DFT results

GGA-PBE predicts that the point defect As_Se in orthorhombic TlAgSe (space group Pnma) (1 of 8 replaced) (remark: doubtful) has a net spin moment of the cell of 0.390 μB and a largest spin moment on one atom of 0.073 μB.
GGA-PBEsol gives orthorhombic Pt3Zn2La (space group Cmmm) a density of states within about 0.4 eV of the Fermi level of 0.445 states/eV per atom and an energy of mixing from LaZn5 and LaPt5 in the P6/mmm structure of -208.2 meV/atom.
PBE+D3(BJ) predicts that the point defect F_O (next to 3 W) in hexagonal VWO4 (space group P-6m2) (1 of 16 replaced) has a net spin moment of the cell of 1.864 μB and a largest spin moment on one atom of 0.327 μB.
r2SCAN+rVV10 gives a freestanding sheet of monoclinic SnSSe (space group C2/m) (layer number N = 1) an ionization potential of 6.45 eV.
MACE-MPA-0 (machine-learned potential) gives monoclinic B4P3N (space group Cm) a longitudinal speed of sound in a polycrystal of 9.970 km/s, a transverse speed of sound in a polycrystal of 5.631 km/s and an elastic Debye temperature of 849.3 K.
GGA-PBEsol predicts that tetragonal Ti2YS4I (space group P4/mmm) has a calculated band gap of 0.00 eV.
HSE predicts that a freestanding sheet of ordered In0.75Ga0.25Se (remark: doubtful) has an ionization potential of 6.44 eV.
rev-vdW-DF2 gives a freestanding sheet of monoclinic SnCdI3Br (space group Cm) (layer number N = 1) a mean distance to the nearest neighbour of 2.964 Å, a height between the outermost atoms of 3.741 Å, a lattice constant a of 4.299 Å and a lattice constant b of 7.538 Å.